DFT results

Calculations on TlMnBr3 (Pnma) with HSEsol yield a calculated lowest direct bandgap of 4.42 eV, a density of 5.87 g/cc and an E_hull (compound itself excluded from the hull) of 29 meV per atom. In the lab, it shows a density of 5.77 g/cm³ (NH4CdCl3 type, X-ray density).